diamond cubic elemental silicon, Cᵢ center, charge -1, spin 1/2, about Cs symmetry, nucleus: Si with 4 Si at 2.37 to 2.44 Å, 3.36 Å from the atom with the most spin by HSE06 => net spin on the atom (in its Voronoi cell) 0.040 electrons, net s spin on the atom (in its PAW sphere) 0.006 electrons, net p spin on the atom (in its PAW sphere) -0.002 electrons, net d spin on the atom (in its PAW sphere) 0.005 electrons
4H-carborundum, Coᵢ center, 4H polytype, charge 0, spin 1/2, about Cs symmetry, nucleus: C with 4 Si at 1.81 to 1.95 Å and 1 Co at 1.98 Å, 1.98 Å from the atom with the most spin by r2SCAN on HSE06 geometries (remark: this charge is never the stable one) => net spin on the atom (in its Voronoi cell) 0.017 electrons